{"formula": "Ni₁₅MnO₁₆", "sg": "P1̄", "xc": "r2SCAN+U", "net magnetic moment μ [μB per atom]": 0.00}
{"formula": "Nd₅B₄C₄Se₂S₃", "sg": "Cmce", "xc": "r2SCAN+rVV10", "remark": "4f moments left out", "net magnetic moment μ [μB per atom]": 0.00}
{"formula": "NaSnI₃", "sg": "Pnma", "xc": "HSE06", "net magnetic moment μ [μB per atom]": 0.00}
{"formula": "BiAl₂SbO₆", "sg": "P4̄", "xc": "r²SCAN", "net magnetic moment μ [μB per atom]": 0.00}
{"formula": "Co₈AlTi₃TcSi₁₆O₅₁", "sg": "P1", "xc": "r2SCAN+U+rVV10", "remark": "the magnetic order is undecided", "net magnetic moment μ [μB per atom]": 0.30}
{"formula": "Li₂Pt₃B", "sg": "P4₃32", "xc": "r²SCAN", "net magnetic moment μ [μB per atom]": 0.00}
{"formula": "NaMg2GaTe4", "sg": "Pnma", "xc": "r2SCAN+rVV10", "net magnetic moment μ [μB per atom]": 0.00}
{"formula": "PtTi₁₅O₃₂", "sg": "C2", "xc": "r²SCAN", "net magnetic moment μ [μB per atom]": 0.00}